Simulation summary

formula  system  method  remark  result
OH-terminated amorphous SiO2 (4.1 OH nm⁻²)  reaction O-[C10H23Si]* + MoCl5 → O-MoCl4* + [C10H23Si]Cl at a full inhibitor layer of (dimethylamino)dimethyl(octyl)silane (bound by SiMe2(nOct)(NMe2) + H* → SiC10H23* + C2H7N; 2.8 per nm²), surface cell area 1.45 nm², p = 10 Pa  transition-state theory on optB88-vdW//r2SCAN+rVV10  not checked against measurements; one patch of a glass that a learned potential made; the slab has a lower form; with estimated vibrations  activation energy for reaction out of the adsorbed state from the Arrhenius equation at 400 °C 2.71 eV; log10 of the surface reaction rate constant relative to the adsorbed state, k in s⁻¹, T = 400 °C -8.1; log k_b (base 10, backward reaction, s⁻¹) at 400 °C 5.7; log10 of the reactive sticking coefficient at 400 °C -17.2
bare Cu(111) slab  reaction Hf(OiPr)4 → C12H27HfO4* + H* (by C-H scission; Hf(OiPr)4 = tetraisopropoxohafnium), surface cell area 1.48 nm², p = 10 Pa  transition-state theory on r2SCAN+rVV10  this method missed its lab check on sticking probabilities  activation energy for reaction out of the adsorbed state from the Arrhenius equation at 250 °C 0.81 eV; log10 of the prefactor of the reaction from the adsorbed state in s⁻¹ at 250 °C 12.4; log10 of the surface reaction rate constant relative to the adsorbed state, k in s⁻¹, T = 250 °C 4.6; log k_b (base 10, backward reaction, s⁻¹) at 250 °C 9.8
bare W(110) slab  reaction Hf(NMe2)4 → C8H23HfN4* + H* (by C-H scission; Hf(NMe2)4 = tetrakis(dimethylamido)hafnium) at a full inhibitor layer of (dimethylamino)dimethyl(3,3,3-trifluoropropyl)silane (bound by SiMe2(C2H4CF3)(NMe2) → SiC6H13NF3* + CH3*; 1.3 per nm²), surface cell area 1.48 nm², p = 10 Pa  transition-state theory on rev-vdW-DF2//r2SCAN+rVV10  not checked against measurements; an unconfirmed saddle; the inhibitors move aside, over an unknown barrier; with estimated vibrations  activation energy for reaction out of the adsorbed state from the Arrhenius equation at 250 °C 0.42 eV; log10 of the surface reaction rate constant relative to the adsorbed state, k in s⁻¹, T = 250 °C 4.4; log k_b (base 10, backward reaction, s⁻¹) at 250 °C 8.0; log10 of the reactive sticking coefficient at 250 °C -6.5
clean (100) surface of TiN  reaction [CH3O3S]* + MoCl5 → Cl* + [CH3O3S]MoCl4* at a full inhibitor layer of methanesulfonic acid (bound by MeSO3H → CH3SO3* + ½ H2; 5.6 per nm²), surface cell area 1.78 nm², p = 10 Pa  transition-state theory on r2SCAN+rVV10  not checked against measurements; from a constrained structure, not a true saddle; the adsorbed precursor is ionized, so this holds only at about one per cell; with estimated vibrations  activation energy for reaction out of the adsorbed state from the Arrhenius equation at 400 °C 4.41 eV; log10 of the prefactor of the reaction from the adsorbed state in s⁻¹ at 400 °C 10.8; log10 of the surface reaction rate constant relative to the adsorbed state, k in s⁻¹, T = 400 °C -22.2
bare Ru(0001) slab  reaction [C4H9S]* + TiBr4 → Br* + [C4H9S]TiBr3 at a full inhibitor layer of butanethiol (bound by BuSH → C4H9S* + ½ H2; 5.7 per nm²), less one molecule per cell,, surface cell area 1.57 nm², p = 10 Pa  transition-state theory on rev-vdW-DF2//r2SCAN+rVV10  not checked against measurements; from a constrained structure, not a true saddle; the adsorbed precursor is ionized, so this holds only at about one per cell; the products lie above the transition state; the top may be a constrained point on the way into the layer; with estimated vibrations  activation energy for reaction out of the adsorbed state from the Arrhenius equation at 400 °C 0.97 eV; log10 of the surface reaction rate constant relative to the adsorbed state, k in s⁻¹, T = 400 °C 5.6
amorphous Si3N4 with 4.3 NH2 and 4.3 NH per nm², carrying the product of N-H* + WF6 → N-WF5* + HF  reaction WF5* + H2 → WHF4* + HF, 1.16 nm² cell, gas at 10 Pa  transition-state theory on optB88-vdW//r2SCAN+rVV10  not checked against measurements; its edge-sharing tetrahedra may be unusually reactive; one patch of a glass that a learned potential made; the precursor's own reaction is doubtful; the slab has a lower form  activation energy for reaction out of the adsorbed state from the Arrhenius equation at 250 °C 1.36 eV; log10 of the surface reaction rate constant relative to the adsorbed state, k in s⁻¹, T = 250 °C -1.2; log k_b (base 10, backward reaction, s⁻¹) at 250 °C 10.8; Arrhenius activation energy for product desorption into the gas phase at 250 °C 0.59 eV; log10 of the desorption rate constant of the gaseous product in s⁻¹ at 250 °C 9.3; log10 of the reactive sticking coefficient at 250 °C -15.4
surface-hydroxylated (-111)-oriented monoclinic HfO2 carrying 2.3 terminally bound and 2.3 bridged OH per nm²  reaction Ru(dmbd)(CO)3 → RuC9H10O3* (in which the surface's O-H bond parts; Ru(dmbd)(CO)3 = tricarbonyl(2,3-dimethylbutadiene)ruthenium), surface cell area 1.31 nm², p = 10 Pa  transition-state theory on rev-vdW-DF2//r2SCAN+rVV10  this method missed its lab check on sticking probabilities  activation energy for reaction out of the adsorbed state from the Arrhenius equation at 250 °C 0.72 eV; log10 of the surface reaction rate constant relative to the adsorbed state, k in s⁻¹, T = 250 °C 4.9; log k_b (base 10, backward reaction, s⁻¹) at 250 °C 7.8; log10 of the site-normalised forward rate (s⁻¹) at 250 °C, reverse step neglected -3.1
Si0.5Ge0.5(100) whose mixed Si-Ge dimers bear OH on Si and H on Ge, on alternating sides of the row  reaction O-[C3H9Si]* + HfCl4 → O-HfCl3* + [C3H9Si]Cl at a full inhibitor layer of (dimethylamino)trimethylsilane (bound by SiMe3(NMe2) + H* → SiC3H9* + C2H7N; 3.3 per nm²), surface cell area 1.22 nm², p = 10 Pa  transition-state theory on rev-vdW-DF2//r2SCAN+rVV10  not checked against measurements; a higher saddle may lie on the way; one random arrangement of the alloy; with estimated vibrations  activation energy for reaction out of the adsorbed state from the Arrhenius equation at 250 °C 2.63 eV; log10 of the surface reaction rate constant relative to the adsorbed state, k in s⁻¹, T = 250 °C -13.2; log k_b (base 10, backward reaction, s⁻¹) at 250 °C 8.2; log10 of the reactive sticking coefficient at 250 °C -27.9
amorphous WO3 (OH coverage 4.1 nm⁻²) as native tungsten oxide, functionalized via O-H* + MoCl5 → O-MoCl4* + HCl  reaction MoCl4* + H2 → MoHCl3* + HCl, surface cell area 1.46 nm², p = 10 Pa  transition-state theory on optB88-vdW//r2SCAN+rVV10  not checked against measurements; one patch of a glass that a learned potential made; the precursor's own reaction is doubtful  activation energy for reaction out of the adsorbed state from the Arrhenius equation at 250 °C 1.04 eV; log10 of the surface reaction rate constant relative to the adsorbed state, k in s⁻¹, T = 250 °C -0.5; log k_b (base 10, backward reaction, s⁻¹) at 250 °C 11.6; log10 of the reactive sticking coefficient at 250 °C -12.4
clean (110) surface of NiAl  reaction Hf(MeCp)2Me(OMe) → C14H19HfO* + H* (by C-H scission; Hf(MeCp)2Me(OMe) = methoxo(methyl)bis(methylcyclopentadienyl)hafnium), surface cell area 0.92 nm², p = 10 Pa  transition-state theory on rev-vdW-DF2//r2SCAN+rVV10  this method missed its lab check on sticking probabilities  activation energy for reaction out of the adsorbed state from the Arrhenius equation at 250 °C 0.92 eV; log10 of the surface reaction rate constant relative to the adsorbed state, k in s⁻¹, T = 250 °C 3.9; log k_b (base 10, backward reaction, s⁻¹) at 250 °C 6.4; log10 of the reactive sticking coefficient at 250 °C -6.8
bare cubic TaN(100), distorted  reaction Hf(NMe2)4 → C8H23HfN4* + H* (by C-H scission, on the surface's metal atoms; Hf(NMe2)4 = tetrakis(dimethylamido)hafnium) at a full inhibitor layer of (dimethylamino)trimethylsilane (bound by SiMe3(NMe2) → SiC5H14N* + ½ H2; 1.9 per nm²), less one molecule per cell,, surface cell area 1.54 nm², p = 10 Pa  transition-state theory on r2SCAN+rVV10  not checked against measurements; the ideal slab's distortion is peculiar to this cell; with estimated vibrations  activation energy for reaction out of the adsorbed state from the Arrhenius equation at 250 °C 1.21 eV; log10 of the prefactor of the reaction from the adsorbed state in s⁻¹ at 250 °C 13.1; log10 of the surface reaction rate constant relative to the adsorbed state, k in s⁻¹, T = 250 °C 1.4; log10 of the reactive sticking coefficient at 250 °C -7.9
4H-SiC(0001) slab with every top-layer silicon atom terminated by one OH group  reaction O-H* + Hf(NEtMe)4 → O-Hf(NEtMe)3* + HNEtMe (Hf(NEtMe)4 = tetrakis(ethylmethylamido)hafnium), surface cell area 1.80 nm², p = 10 Pa  transition-state theory on rev-vdW-DF2//r2SCAN+rVV10  this method missed its lab check on sticking probabilities; on the hexagonally stacked one of this polytype's two terraces  activation energy for reaction out of the adsorbed state from the Arrhenius equation at 250 °C 0.08 eV; log10 of the surface reaction rate constant relative to the adsorbed state, k in s⁻¹, T = 250 °C 11.7; log k_b (base 10, backward reaction, s⁻¹) at 250 °C 11.7; log10 of the reactive sticking coefficient at 250 °C -2.6
wurtzite CoO(0001) with 5.7 bridging OH per nm² (a model of cobalt's native oxide), carrying the product of RuCp2 → C10H9Ru* + H* (by C-H scission, and then H2O leaves to the gas, taking the surface's OH with it)  reaction Ru(C5H5)(C5H4)* + H2 → RuH(C5H4)* + CpH, surface cell area 1.40 nm², p = 10 Pa  transition-state theory on r2SCAN+rVV10  not checked against measurements; the precursor's own reaction is doubtful  activation energy for reaction out of the adsorbed state from the Arrhenius equation at 250 °C 1.89 eV; log10 of the prefactor of the reaction from the adsorbed state in s⁻¹ at 250 °C 11.3; log10 of the surface reaction rate constant relative to the adsorbed state, k in s⁻¹, T = 250 °C -6.9; log k_b (base 10, backward reaction, s⁻¹) at 250 °C 12.9; Arrhenius activation energy for product desorption into the gas phase at 250 °C 0.95 eV; lg(A/s⁻¹), desorption of the gaseous product, T = 250 °C 17.8
amorphous Ta2O5 with 4.7 OH per nm², carrying the product of O-H* + Ru(EtCp)(NC4H4) → O-Ru(EtCp)* + pyrrole  reaction Ru(EtCp)* + H2 → RuH* + EtCpH, 1.27 nm² cell, gas at 10 Pa  transition-state theory on optB88-vdW//r2SCAN+rVV10  not checked against measurements; a lower path may exist; one patch of a glass that a learned potential made; the slab has a lower form  activation energy for reaction out of the adsorbed state from the Arrhenius equation at 250 °C 1.22 eV; log10 of the surface reaction rate constant relative to the adsorbed state, k in s⁻¹, T = 250 °C 0.8; log k_b (base 10, backward reaction, s⁻¹) at 250 °C 4.2; log10 of the site-normalised forward rate (s⁻¹) at 250 °C, reverse step neglected -7.4
disordered RuO2 layer on Ru(0001), with 3.8 OH per nm² (a model of ruthenium's native oxide)  reaction RuCpEt(CO)2 → C9H9O2Ru* + H* (by C-H scission; RuCpEt(CO)2 = dicarbonyl(cyclopentadienyl)(ethyl)ruthenium), surface cell area 1.57 nm², p = 10 Pa  transition-state theory on r2SCAN+rVV10  this method missed its lab check on sticking probabilities; one patch of a glass that a learned potential made  activation energy for reaction out of the adsorbed state from the Arrhenius equation at 250 °C 0.70 eV; log10 of the prefactor of the reaction from the adsorbed state in s⁻¹ at 250 °C 13.1; log10 of the surface reaction rate constant relative to the adsorbed state, k in s⁻¹, T = 250 °C 6.3; log k_b (base 10, backward reaction, s⁻¹) at 250 °C 1.4; log10 of the site-normalised forward rate (s⁻¹) at 250 °C, reverse step neglected 2.2
bare amorphous Al2O3 substrate  reaction Ru(tmm)(CO)3 → Ru(tmm)(CO)2* + CO (Ru(tmm)(CO)3 = tricarbonyl(trimethylenemethane)ruthenium) at a full inhibitor layer of (dimethylamino)trimethylsilane (bound by SiMe3(NMe2) → SiC4H12N* + CH3*; 0.9 per nm²), surface cell area 1.11 nm², p = 10 Pa  transition-state theory on HSE06-D3(BJ)//r2SCAN+rVV10  not checked against measurements; an unconfirmed saddle; one patch of a glass that a learned potential made; with estimated vibrations  activation energy for reaction out of the adsorbed state from the Arrhenius equation at 250 °C 1.73 eV; log10 of the surface reaction rate constant relative to the adsorbed state, k in s⁻¹, T = 250 °C -3.7; log k_b (base 10, backward reaction, s⁻¹) at 250 °C 8.9; log10 of the reactive sticking coefficient at 250 °C -12.6
bare Co(0001) slab  reaction Ru(acac)2(CO)2 → C12H13O6Ru* + H* (by C-H scission; Ru(acac)2(CO)2 = bis(acetylacetonato)dicarbonylruthenium), surface cell area 1.47 nm², p = 10 Pa  transition-state theory on optB88-vdW//r2SCAN+rVV10  r2SCAN+rVV10 missed its lab check on sticking probabilities; a higher saddle may lie on the way; an unconfirmed saddle; crowded by its periodic images; from a constrained structure, not a true saddle; the adsorbed molecule has a nearly broken bond  activation energy for reaction out of the adsorbed state from the Arrhenius equation at 250 °C 0.25 eV; log10 of the surface reaction rate constant relative to the adsorbed state, k in s⁻¹, T = 250 °C 10.6
clean CoSi2(111) whose top three atomic planes are Si, Co and Si, in that order  reaction [C4H9S]* + MoCl5 → Cl* + [C4H9S]MoCl4 at a full inhibitor layer of butanethiol (bound by BuSH → C4H9S* + H*; 3.6 per nm²), surface cell area 1.10 nm², p = 10 Pa  transition-state theory on optB88-vdW//r2SCAN+rVV10  not checked against measurements; each molecule is taken to wait as the bound ion; the adsorbed precursor is ionized, so this holds only at about one per cell; with estimated vibrations  activation energy for reaction out of the adsorbed state from the Arrhenius equation at 400 °C 1.94 eV; log10 of the surface reaction rate constant relative to the adsorbed state, k in s⁻¹, T = 400 °C -3.3
bare Rh(111)  reaction Hf(NMe2)4 → C8H23HfN4* + H* (by C-H scission; Hf(NMe2)4 = tetrakis(dimethylamido)hafnium), 0.99 nm² cell, gas at 10 Pa  transition-state theory on r2SCAN+rVV10  this method missed its lab check on sticking probabilities; crowded by its periodic images; r2SCAN+rVV10's magnetism here may be an artefact  activation energy for reaction out of the adsorbed state from the Arrhenius equation at 250 °C 0.32 eV; log10 of the prefactor of the reaction from the adsorbed state in s⁻¹ at 250 °C 13.0; log10 of the surface reaction rate constant relative to the adsorbed state, k in s⁻¹, T = 250 °C 9.8; log k_b (base 10, backward reaction, s⁻¹) at 250 °C 5.5; log10 of the reactive sticking coefficient at 250 °C 0.0
bare Mo(110)  reaction ZnEt2 → C4H9Zn* + H* (by C-H scission; ZnEt2 = diethylzinc) at a full inhibitor layer of butanethiol (bound by BuSH → C4H9S* + ½ H2; 5.9 per nm²), 1.54 nm² cell, gas at 10 Pa  transition-state theory on rev-vdW-DF2//r2SCAN+rVV10  not checked against measurements; from a constrained structure, not a true saddle; the inhibitors move aside, over an unknown barrier; the top may be a constrained point on the way into the layer; with estimated vibrations  activation energy for reaction out of the adsorbed state from the Arrhenius equation at 250 °C 2.24 eV; log10 of the surface reaction rate constant relative to the adsorbed state, k in s⁻¹, T = 250 °C -8.9; log10 of the reactive sticking coefficient at 250 °C -23.6
hydroxylated h-La2O3(0001) with 10.0 OH nm⁻²  reaction [C4H9S]* + Ru(tmm)(CO)3 → [C4H9S]Ru(tmm)(CO)2* + CO (Ru(tmm)(CO)3 = tricarbonyl(trimethylenemethane)ruthenium) at a full inhibitor layer of butanethiol (bound by BuSH + OH* → C4H9S* + H2O; 5.8 per nm²), less one molecule per cell,, surface cell area 1.20 nm², p = 10 Pa  transition-state theory on ωB97M-V//r2SCAN+rVV10  not checked against measurements; a higher saddle may lie on the way; a spectator ligand has slipped on or left its metal; an unconfirmed saddle; other bonds change too; the slab has a lower form; the surface has many forms, and lower ones may exist; with estimated vibrations  activation energy for reaction out of the adsorbed state from the Arrhenius equation at 250 °C 3.27 eV; log10 of the surface reaction rate constant relative to the adsorbed state, k in s⁻¹, T = 250 °C -19.2; log k_b (base 10, backward reaction, s⁻¹) at 250 °C 2.2; log10 of the reactive sticking coefficient at 250 °C -31.3
hydroxylated rutile SnO2(110), with 4.7 terminal OH and 4.7 bridging OH per nm²  reaction O-H* + Ru(dmbd)(CO)3 → O-Ru(CO)3(dmbd·H)* (Ru(dmbd)(CO)3 = tricarbonyl(2,3-dimethylbutadiene)ruthenium), 1.29 nm² cell, gas at 10 Pa  transition-state theory on r2SCAN+rVV10  this method missed its lab check on sticking probabilities; other bonds change too; sensitive to the slab's thickness; the saddle may be that of another motion; with estimated vibrations  activation energy for reaction out of the adsorbed state from the Arrhenius equation at 250 °C 1.13 eV; log10 of the prefactor of the reaction from the adsorbed state in s⁻¹ at 250 °C 11.9; log10 of the surface reaction rate constant relative to the adsorbed state, k in s⁻¹, T = 250 °C 1.0; log k_b (base 10, backward reaction, s⁻¹) at 250 °C 4.2; log10 of the site-normalised forward rate (s⁻¹) at 250 °C, reverse step neglected -7.2